First-principles data

Formula; Space group; Theory; Electron mobility in the cell [cm²/(V s)]; Hole mobility μp in the solar cell [cm²/(V s)]
MgCdGe2P4; Pc; AMSET (on r2SCAN's bands); 192.9; 219.3